DFT results

HSE run on rhombohedral K2Sn2O3 finished: calculated E_g^dir = 1.78 eV, crystallographic density D_x = 3.99 g/cc, energy relative to the most stable decomposition products = -46 meV per atom; vs lab value: density 3.98 g/cm³ (rhombohedral)
HSE run on ScVO2(SO3)2 (P21/c) finished: calculated E_g^dir = 3.60 eV, crystallographic density D_x = 2.81 g/cc, energy relative to the most stable decomposition products = 190 meV per atom